DFT results

interstitial oxygen near the interfaces of a Hf₀.₅Zr₀.₅O₂/SiO₂ bilayer dielectric on Si(001), 3.3 Å into the amorphous Hf0.5Zr0.5O2 from interface 3, the second interface of SiO2 with Hf0.5Zr0.5O2, bonded to 1 Hf + 2 Zr at charge -2, Fermi level at the VBM of Si, against O2 molecules by r²SCAN (remark: one site in one model; includes a wider rearrangement of the stack; the defect moves or rebonds away from this site; not converged with the cell's size; not checked against measurements) => formation energy of the defect with charge q = -2 -3.02 eV